DFT results

| Formula | Symmetry | Case | Theory | Remark | Result |
|---|---|---|---|---|---|
| Ru3Ir | Pm-3m | - | AM05 | - | mean density of states in a window of roughly ±0.2 eV centred on E_F 0.937 states/eV per atom; avg. Fermi velocity v_F 6.272 10⁵ m/s |
| Ru3Al5 | Pmm2 | - | PBEsol | - | mean density of states in a window of roughly ±0.2 eV centred on E_F 0.844 states/eV per atom; Hill shear modulus 70.53 GPa; E_VRH 185.2 GPa; ν_VRH 0.313; aggregate compressional wave velocity V_P 6.339 km s⁻¹; speed of sound (shear waves, polycrystal) 3.308 km s⁻¹ |
| SrNiMnZn | R3m | - | r2SCAN+rVV10 | - | mean density of states in a window of roughly ±0.2 eV centred on E_F 0.637 states/eV per atom; avg. Fermi velocity v_F 3.720 10⁵ m/s; spin polarisation near the Fermi level -39.92 %; largest local magnetic moment (spin contribution) 3.936 μ_B |
| Cr6O | P-31m | - | PBEsol | - | mean density of states in a window of roughly ±0.2 eV centred on E_F 1.068 states/eV per atom |
| MnNi3S4 | P-43m | -2.25% biaxial strain in the (110) plane, other dimensions held | r2SCAN | - | mean density of states in a window of roughly ±0.2 eV centred on E_F 0.561 states/eV per atom; elastic strain energy 9.591 meV/atom; average in-plane stress (tensile positive) -4.264 GPa |
| L21 AlRu2Nb | - | - | r2SCAN+D3(BJ) | - | mean density of states in a window of roughly ±0.2 eV centred on E_F 0.049 states/eV per atom |
| Hg4SSe2Te | C2/m | - | PBEsol | - | mean density of states in a window of roughly ±0.2 eV centred on E_F 0.415 states/eV per atom; Hill shear modulus 21.26 GPa; E_VRH 57.61 GPa; ν_VRH 0.355; aggregate compressional wave velocity V_P 3.078 km s⁻¹; speed of sound (shear waves, polycrystal) 1.459 km s⁻¹ |
| Ga4Co3Mn | P4/mmm | +3% [001] uniaxial strain, lateral dimensions fixed | HSE06 | - | mean density of states in a window of roughly ±0.2 eV centred on E_F 0.302 states/eV per atom; spin polarisation near the Fermi level -31.60 %; largest local magnetic moment (spin contribution) 4.288 μ_B; elastic strain energy 1.214 meV/atom; applied uniaxial stress (σ > 0 for tension) 1.300 GPa |
| FeB2 | Pmmn | using the RuB2 cell parameters | MS-B86bl | - | mean density of states in a window of roughly ±0.2 eV centred on E_F 0.297 states/eV per atom |
| KPt2As2 | I4/mmm | on the lattice of KCo2As2 | HSE06 | - | mean density of states in a window of roughly ±0.2 eV centred on E_F 0.227 states/eV per atom |
| ZrY2N3 | P-3m1 | - | r2SCAN | - | mean density of states in a window of roughly ±0.2 eV centred on E_F 0.184 states/eV per atom |
| PtLaP | P63/mmc | using the LaPtAs cell parameters | LDA+SOC | - | mean density of states in a window of roughly ±0.2 eV centred on E_F 0.320 states/eV per atom |
| HfTiSe2Te2 | P3m1 | +2% biaxial strain in the (0001) plane, other dimensions held | r2SCAN-L | - | mean density of states in a window of roughly ±0.2 eV centred on E_F 0.268 states/eV per atom |
| Mo2N | P63/mmc | - | HSE06 | - | mean density of states in a window of roughly ±0.2 eV centred on E_F 0.514 states/eV per atom |
| anti-ThCr2Si2-type BiLa2O2 | - | strained +2.25% in shear between [001] and [100] | PBEsol | - | mean density of states in a window of roughly ±0.2 eV centred on E_F 0.157 states/eV per atom; elastic strain energy 0.911 meV/atom; σ_shear 0.567 GPa |
| ordered Sb1.5As2.5Ga | R3m | - | LDA | - | mean density of states in a window of roughly ±0.2 eV centred on E_F 0.235 states/eV per atom |
| Hf3Rh2Cu | P4/mmm | - | HSE06 | - | mean density of states in a window of roughly ±0.2 eV centred on E_F 0.542 states/eV per atom |
| Ti3C | R-3c | - | vdW-DF2 | - | mean density of states in a window of roughly ±0.2 eV centred on E_F 0.963 states/eV per atom |
| WZr2Si6 | C222 | using the Ta2WSi6 cell parameters | r2SCAN | - | mean density of states in a window of roughly ±0.2 eV centred on E_F 0.212 states/eV per atom |
| Ni2Si | P4/nmm | - | PBEsol | doubtful: the average over energy may be far from the value at the Fermi level itself, and can even change the other way | mean density of states in a window of roughly ±0.2 eV centred on E_F 0.226 states/eV per atom |
| SnTaSSe3 | P3m1 | - | HSE06+D3(BJ) | - | mean density of states in a window of roughly ±0.2 eV centred on E_F 0.285 states/eV per atom; Hill shear modulus 30.73 GPa; E_VRH 76.16 GPa; elastic stiffness c11 143.6 GPa; elastic stiffness c12 38.83 GPa; elastic stiffness c13 16.24 GPa |
| TiGe | P63/mmc | - | vdW-DF-C09 | - | mean density of states in a window of roughly ±0.2 eV centred on E_F 0.528 states/eV per atom; avg. Fermi velocity v_F 3.224 10⁵ m/s |
| D022 VAl3 | I4/mmm | - | r2SCAN+SOC | - | mean density of states in a window of roughly ±0.2 eV centred on E_F 0.209 states/eV per atom |
| PbZnPAs | R3m | using the ZnSnPAs cell parameters | HSE06 | - | mean density of states in a window of roughly ±0.2 eV centred on E_F 0.012 states/eV per atom |
| Ni2TaSi2 | I4/mmm | - | optB86b-vdW | - | mean density of states in a window of roughly ±0.2 eV centred on E_F 0.481 states/eV per atom |
| PbO2 | I41/amd | +3% (100) biaxial strain, out-of-plane dimension fixed | PBEsol | - | mean density of states in a window of roughly ±0.2 eV centred on E_F 0.739 states/eV per atom; elastic strain energy 20.33 meV/atom; average in-plane stress (tensile positive) 6.154 GPa |
| Ta2Si3C5 | P3m1 | -0.75% [0001] uniaxial strain | HSE06 | - | mean density of states in a window of roughly ±0.2 eV centred on E_F 0.237 states/eV per atom; elastic strain energy 0.760 meV/atom; applied uniaxial stress (σ > 0 for tension) -2.795 GPa |
| Al2AuNi | P3m1 | - | HSE12+SOC | - | mean density of states in a window of roughly ±0.2 eV centred on E_F 0.289 states/eV per atom; avg. Fermi velocity v_F 9.130 10⁵ m/s |
| NbRuPdCu | Pmmm | on the lattice of NbRuNiCu | r2SCAN | - | mean density of states in a window of roughly ±0.2 eV centred on E_F 0.254 states/eV per atom; avg. Fermi velocity v_F 4.791 10⁵ m/s |
| ZrSeTe | C2/m | - | r2SCAN+SOC | - | mean density of states in a window of roughly ±0.2 eV centred on E_F 0.109 states/eV per atom |
| W2Mo3C5 | P-6m2 | - | LDA | - | mean density of states in a window of roughly ±0.2 eV centred on E_F 0.194 states/eV per atom |
| GaVZr | P4/nmm | using the ZrVSi cell parameters | OFR2 | - | mean density of states in a window of roughly ±0.2 eV centred on E_F 0.871 states/eV per atom |